{"formula": "reactant complex of the gas-phase abstraction Ru(Me-amd)2(CO)2 + H → Ru(CH3NC(CH2)NCH3)(Me-amd)(CO)2 + H2", "case": "doublet; Me-amd: N,N'-dimethylacetamidinate", "xc": "r2SCAN-D4//ωB97X-D3(BJ)", "remark": "not checked against measurements", "ΔH(298 K) relative to separated reactants [kJ mol⁻¹]": -3.5}
{"formula": "gas-phase reaction SiCl3OCH3 → SiHCl3 + HCHO", "xc": "r2SCAN-D4//PBE0-D3(BJ)", "remark": "the same calculation in ωB97M-V missed its lab check on main-group barriers", "Eyring activation enthalpy at 298 K (single step) [kJ mol⁻¹]": 324.0}
{"formula": "RhSi", "sg": "Pnma", "case": "Rh_Si–V_Si defect complex", "xc": "r2SCAN + transition-state theory with r2SCAN vibrations", "remark": "this method missed its lab check on diffusion in compounds; a lower path may exist", "log10 of the defect diffusion coefficient along the a axis in cm²/s at 300 °C": -15.4}
{"formula": "dissociative (e,2e) ionization of gas-phase YI2(OH) to OH⁺ and neutral YI2", "xc": "CCSD(T)//ωB97X-D3(BJ)", "remark": "not checked against measurements", "thermochemical threshold at 0 K [eV]": 18.62}
{"formula": "α-Al2O3", "sg": "R-3c", "case": "iron at the aluminum position (Fe_Al), net spin 2 μB at charge +1 and 3 μB at charge 0, in a metastable form at charge 0", "xc": "r²SCAN", "remark": "a lower electronic state was found; such barriers missed their lab check, and real ones can be far lower", "classical hole trapping barrier from configuration-coordinate potential energy curves, defect charge 0 before capture [eV]": 0.17, "nonradiative hole capture barrier in the Marcus approximation, charge state 0 before capture [eV]": 0.12}
{"formula": "a-InGaZnO4 at a low density of 4.75 g/cm³", "case": "O atom (bonded to 2 Ga and 1 Zn; 3.14 Å from the defect) at interstitial H (charge -1; as a hydroxyl; nearest metals Zn at 2.6 Å, Zn at 2.6 Å, In at 2.7 Å, Ga at 2.8 Å and Ga at 3.1 Å)", "xc": "r²SCAN", "remark": "such values missed their lab check; a learned potential made the glass; metals trap two of the electrons, and in HSE06 such forms are almost never as stable as charge +1", "electric quadrupole coupling constant C_Q of the O-17 nucleus [MHz]": -4.37, "quadrupolar asymmetry parameter ηQ": 0.81}
{"formula": "amorphous oxide with a metal composition of In:Ga:Zn = 1:3:2", "case": "Zn atom (bonded to 4 O; 3.64 Å from the defect) at interstitial H (charge -1; as H on metal; nearest metals Ga at 1.5 Å, Zn at 2.5 Å, In at 2.5 Å, Ga at 3.0 Å and Zn at 3.4 Å)", "xc": "r²SCAN", "remark": "not checked against measurements; a learned potential made the glass; usually not the lowest form at this charge; without the cell's charged background, about 0.2 eV higher per unit of positive charge; with the core hole its sign may differ", "initial-state Zn 1s binding energy relative to the average for zinc in the defect-free film [eV]": -0.41, "defect-induced initial-state shift in the Zn 1s binding energy of the same atom [eV]": -0.60}
{"formula": "A-La2O3", "case": "complex of nitrogen at the oxygen position and an oxygen-site vacancy (N_O–V_O), in its lowest form at each charge", "xc": "DD-r2SCAN", "remark": "the supercell may bias an open shell's anisotropy; not checked against measurements", "slope of the defect formation energy versus biaxial strain in the (001) plane (tensile positive) for charge state 0 [meV/%]": -127, "slope of defect formation energy vs. axial tensile strain, uniaxial stress in the [100] direction, q = 0 [meV/%]": -24}
{"formula": "diamond cubic Si", "case": "iridium substitutional (Ir_Si), in its lowest form at each charge", "xc": "HSE", "lowest principal value of the force dipole tensor at defect charge q = 0 (positive when it dilates the crystal) [eV]": -4.3, "P2 (q = 0), elastic dipole tensor eigenvalue with P1 ≤ P2 ≤ P3 (positive for expansion) [eV]": -4.3, "largest principal value of the elastic dipole tensor in charge state 0 (positive for lattice expansion) [eV]": 3.2}
{"formula": "β-Si3N4(0001) with 6.0 OH and 6.0 NH per nm²", "case": "reaction O-H* + Mo(NtBu)2(NMe2)2 → O-Mo(NtBu)2(NMe2)* + HNMe2 (Mo(NtBu)2(NMe2)2 = bis(tert-butylimido)bis(dimethylamido)molybdenum), 1.50 nm² cell, gas at 10 Pa", "xc": "transition-state theory on r2SCAN+rVV10", "remark": "this method missed its lab check on sticking probabilities; a lower path may exist; the saddle may be that of another motion; the slab has a lower form", "log10 of the net rate per site in s⁻¹ at 150 °C, for this reaction in the absence of competing ones": 4.1, "log10 of the net rate per site in s⁻¹ at 250 °C, for this reaction in the absence of competing ones": 3.8, "log10 of the net rate per site in s⁻¹ at 350 °C, for this reaction in the absence of competing ones": 2.8, "log10 of the net rate per site in s⁻¹ at 450 °C, for this reaction in the absence of competing ones": 1.8}
{"formula": "gas-phase reaction CF2CCHC(CF2)OH → CF2CCCCF2 + H2O", "xc": "r2SCAN-D4//PBE0-D3(BJ)", "remark": "the same calculation in ωB97M-V missed its lab check on main-group barriers", "Eyring activation enthalpy at 298 K (single step) [kJ mol⁻¹]": 324.9}
{"formula": "the reaction Ir(CH2CHCH2)* + O* → Ir(CH2CCH2)* + OH* on Ir(211)", "xc": "rev-vdW-DF2", "remark": "this method puts whole depositions too far uphill", "ΔE_rxn (species adsorbed separately) [eV]": 0.11}
{"formula": "adlayer of MoCp on Mo/Si-terminated tetragonal MoSi2(110)", "case": "1.61 nm² cell", "xc": "RPBE//rev-vdW-DF2", "remark": "not checked against measurements; at best metastable in rev-vdW-DF2; a forced packing, past saturation", "integral formation energy per adsorbate at 5.6 nm⁻², Mo(s)/CH4(g)/H2(g) references [eV]": 8.02}
{"formula": "substitutional defect Si_Se in an unsupported 1T-PtSe2 sheet one monolayer thick", "xc": "rev-vdW-DF2", "remark": "a lower bound, as the guest's own compounds aren't counted; not checked against measurements", "energy of formation when neutral, platinum-rich, taking silicon from its diamond-structure crystal [eV]": 0.38, "energy of formation when neutral, selenium-rich, taking silicon from its diamond-structure crystal [eV]": 0.82}
{"formula": "substrate-free Hf0.5Zr0.5O2 film with a thickness of 5 cation layers, cut parallel to the (111) plane of the polar Pca21 crystal", "case": "polar axis c, Hf and Zr in alternate planes, with 4 × (O added as a peroxide) on each face per 45 Å² cell", "xc": "r2SCAN+rVV10", "remark": "not checked against measurements; includes the effect of the field from its faces' net charge", "excess stress per surface in the direction of the 7.14 Å cell edge (positive values tensile) [N/m]": -2.46, "half the slab's total excess 2D stress perpendicular to the 7.14 Å lattice vector (tensile positive) [N/m]": -1.00, "absolute excess shear stress per surface along the 7.14 Å lattice vector [N/m]": 0.96}
{"formula": "clean copper (111) surface", "case": "reaction Hf(NO3)4 → HfN4O12* (with its ring open) at a full inhibitor layer of aniline (bound by aniline → C6H6N* + ½ H2; 5.4 per nm²), 1.48 nm² cell, gas at 10 Pa", "xc": "transition-state theory on rev-vdW-DF2//r2SCAN+rVV10", "remark": "not checked against measurements; a surface atom is drawn up, over an unknown barrier; an unconfirmed saddle; its electronic state is in doubt; with estimated vibrations", "activation energy for reaction out of the adsorbed state from the Arrhenius equation at 250 °C [eV]": 1.42, "log10 of the rate constant from the adsorbed state in s⁻¹ at 250 °C": -0.7, "common logarithm of the rate coefficient for the reverse process (per second) at 250 °C": 4.3, "log10 of the site-normalised forward rate (s⁻¹) at 250 °C, reverse step neglected": -10.9}
{"formula": "gas-phase DEA reaction GeH3(OH) + e⁻ → GeH2(OH)⁻ + H", "xc": "r2SCAN-D4//ωB97X-D3(BJ)", "remark": "not checked against measurements", "thermochemical threshold at 0 K [eV]": 1.77}
{"formula": "gas-phase reaction RuCp(dmpd) + H2 → RuCpH + Hdmpd", "case": "dmpd: 2,4-dimethylpentadienyl", "xc": "ωB97M-V//PBE0-D3(BJ)", "remark": "not checked against measurements; the saddle lies below the separated products; oxidative addition wasn't searched", "ΔH‡ (298 K), one step, relative to separated reactants [kJ mol⁻¹]": 191.4, "ΔG‡ (298 K, 1 bar), one step, relative to separated reactants [kJ mol⁻¹]": 225, "ΔG‡ (500 K, 1 bar), one step, relative to separated reactants [kJ mol⁻¹]": 249, "ΔG‡ (700 K, 1 bar), one step, relative to separated reactants [kJ mol⁻¹]": 274}
{"formula": "gas-phase Rh(CO)3(NO) fragmentation yielding Rh(CO)3 and NO", "xc": "B2GP-PLYP-D3(BJ)//ωB97X-D3(BJ)", "remark": "not checked against measurements", "bond dissociation energy at 0 K [eV]": 2.32}
{"formula": "amorphous oxide with a metal composition of In:Ga:Zn = 10:1:1", "case": "In atom (bonded to 5 O; to 6 O without the defect; 2.90 Å from the defect) at interstitial H (charge -1; as H on metal; nearest metals In at 1.8 Å, In at 2.1 Å, In at 2.9 Å, In at 2.9 Å and In at 3.2 Å)", "xc": "r²SCAN", "remark": "such values missed their lab check, which had only other elements; a learned potential made the glass; usually not the lowest form at this charge", "¹¹⁵In quadrupole coupling C_Q (eQV_zz/h) [MHz]": -297, "quadrupolar asymmetry parameter ηQ": 0.78}
{"formula": "gas-phase dissociative electron attachment e⁻ + Ge(OEt)3 → Ge(OEt)2⁻ + OEt", "xc": "B2GP-PLYP-D3(BJ)//ωB97X-D3(BJ)", "remark": "not checked against measurements; a structure keeps a stray imaginary mode", "thermochemical threshold at 0 K [eV]": 1.33}
{"formula": "methylated amorphous SiO2 with 2.8 Si-CH3/nm² and 1.4 OH/nm² (model of SiOCH)", "case": "reaction O-H* + Mo(cht)(CO)3 → O-Mo(CO)3(cht·H)* (Mo(cht)(CO)3 = tricarbonyl(cycloheptatriene)molybdenum), 1.45 nm² cell, gas at 10 Pa", "xc": "transition-state theory on optB88-vdW//r2SCAN+rVV10", "remark": "r2SCAN+rVV10 missed its lab check on sticking probabilities; a lower path may exist; a structure isn't fully relaxed; one patch of a glass that a learned potential made; the product can fall back, so it assumes a further step that takes 1 s; the slab may have a lower form", "log10 of the net rate per site in s⁻¹ at 150 °C, for this reaction in the absence of competing ones": -6.6, "log10 of the net rate per site in s⁻¹ at 250 °C, for this reaction in the absence of competing ones": -8.2, "log10 of the net rate per site in s⁻¹ at 350 °C, for this reaction in the absence of competing ones": -9.3, "log10 of the net rate per site in s⁻¹ at 450 °C, for this reaction in the absence of competing ones": -10.1}
{"formula": "amorphous-phase HfF4", "case": "reaction Hf* + 4 F* + Al(CH3)3(g) → Hf vacancy + HfF3(CH3)(g) + AlF(CH3)2(g) at a top Hf atom (originally bonded to 6 F), 1.39 nm² cell", "xc": "ωB97M-V//r2SCAN+rVV10", "remark": "r2SCAN+rVV10 missed its lab check on which materials etch; one site of one small amorphous model", "ΔE_overall per atom removed [eV]": 3.14}
{"formula": "bare W(110)", "case": "reaction [C2H5O]* + Hf(OtBu)4 → OtBu* + [C2H5O]Hf(OtBu)3 (Hf(OtBu)4 = tetrakis(tert-butoxo)hafnium) at a full inhibitor layer of ethanol (bound by EtOH → C2H5O* + ½ H2; 6.7 per nm²), 1.48 nm² cell, gas at 10 Pa", "xc": "transition-state theory on r2SCAN+rVV10", "remark": "not checked against measurements; from a constrained structure, not a true saddle; the final products' energy is unknown; with estimated vibrations", "log10 of the net rate per site in s⁻¹ at 150 °C, for this reaction in the absence of competing ones": -59.8, "log10 of the net rate per site in s⁻¹ at 250 °C, for this reaction in the absence of competing ones": -49.8, "log10 of the net rate per site in s⁻¹ at 350 °C, for this reaction in the absence of competing ones": -43.0}
{"formula": "a-Ta2O5 (4.7 OH/nm²)", "case": "reaction O-H* + Ru(acac)2(CO)2 → O-Ru(acac)(CO)2* + Hacac (Ru(acac)2(CO)2 = bis(acetylacetonato)dicarbonylruthenium), 1.27 nm² cell, gas at 10 Pa", "xc": "transition-state theory on optB88-vdW//r2SCAN+rVV10", "remark": "r2SCAN+rVV10 missed its lab check on sticking probabilities; crowded by its periodic images; one patch of a glass that a learned potential made; the saddle may be that of another motion; the slab has a lower form", "log10 of the net rate per site in s⁻¹ at 150 °C, for this reaction in the absence of competing ones": -3.2, "log10 of the net rate per site in s⁻¹ at 250 °C, for this reaction in the absence of competing ones": -0.2, "log10 of the net rate per site in s⁻¹ at 350 °C, for this reaction in the absence of competing ones": -0.4, "log10 of the net rate per site in s⁻¹ at 450 °C, for this reaction in the absence of competing ones": -0.8}
{"formula": "silicon-rich amorphous SiN:H containing 13 at.% hydrogen (modeled as Si52N56H16)", "case": "reaction Si-H + HF → Si-F + H2 of one molecule with one Si-H bond, at one 1.47 Å bond picked for a low transition state, with the attacked Si bonded to 1 H and 3 N, and the leaving H to 1 Si, with the molecule beside it, before it reacts", "xc": "r2SCAN+rVV10", "remark": "the glass is a bond-switching model", "net atomic charge on the attacked Si (Bader) [e]": 2.99, "Bader charge q(H) of the leaving atom [e]": -0.64, "QTAIM charge of the molecule's F atom [e]": -0.81, "Bader charge of the transferred hydrogen [e]": 0.67}
{"formula": "conversion of adsorbed Mo(NH3)Cl5 to adsorbed Mo(HCl)(NH2)Cl4 on Mo/N-terminated β-Mo2N(001)", "xc": "r2SCAN+rVV10//rev-vdW-DF2", "remark": "this method puts whole depositions too far uphill; may include the slab's own magnetism", "ΔE_rxn (species adsorbed separately) [eV]": 2.54}
{"formula": "alpha-GeSe", "sg": "Pnma", "case": "chlorine at an interstitial site (Cl_i)", "xc": "HSE", "remark": "the guest may have taken a host atom's site; this charge state isn't settled", "distance between Cl and its nearest neighbor Ge in the +3 charge state [Å]": 2.46, "distance between Cl and its nearest neighbor Ge in the +1 charge state [Å]": 2.44, "distance between Cl and its nearest neighbor Ge in the 0 charge state [Å]": 2.41}
{"formula": "reaction Al(CH3)3I* + ScI2* → Al(CH3)2I* + Sc(CH3)I2* on the Al/Sc-terminated Al3Sc(111) surface", "xc": "r2SCAN+rVV10//rev-vdW-DF2", "remark": "the same calculation in rev-vdW-DF2 missed its lab check; an adsorbate has partly split; the saddle is only one stage's, and another may be higher; DFT didn't follow the whole path", "reaction barrier referenced to the separately adsorbed reactants [eV]": 0.31}
{"formula": "amorphous SiOₓ with x = 1.75 (modelled as Si40O70)", "case": "one Ar atom, at one cell's bottleneck, in a ring of 7 Si and 7 O atoms, centred 1.89 Å from the nearest atom of the undisturbed glass, closest contact Ar to O 2.57 Å", "xc": "r2SCAN+rVV10", "remark": "not checked against measurements; the glass is a bond-switching model", "percolation barrier for permeation through the glass, measured from the free gas [eV]": 1.52, "diffusion activation energy ED (maximum along the most favourable pathway through the glass, measured from the most stable site) [eV]": 1.78, "ΔZPE (permeation barrier) [eV]": 0.03}
{"formula": "InF3(01-12) surface", "case": "reaction In(NMe2)3* → In vacancy + In(NMe2)3(g) at a top In atom (originally bonded to 6 F), 1.17 nm² cell", "xc": "ωB97M-V//r2SCAN+rVV10", "remark": "not checked against measurements; a state may be metastable", "energy required for desorption of the etch product [eV]": 4.72}
{"formula": "monolayer MoS2 with an adsorbed Nb_2 cluster", "case": "lowest form found, unreacted with the surface", "xc": "GGA-PBEsol", "remark": "the same calculation in r2SCAN+rVV10 missed its lab check; the program warned about an electronic state; a cluster changed between flat and heaped in this method; the heaped form may be barely stable, or a saddle", "energy gain per atom on clustering of isolated adatoms (positive if clustering is favourable) [eV]": 1.31, "reaction energy for cluster(N) → cluster(N−1) + isolated adatom, all adsorbed [eV]": 2.63, "energy per metal atom referenced to the bulk phase of the metal [eV]": 3.20, "average binding energy per atom of the supported cluster, free-atom reference (positive = bound) [eV]": 4.51}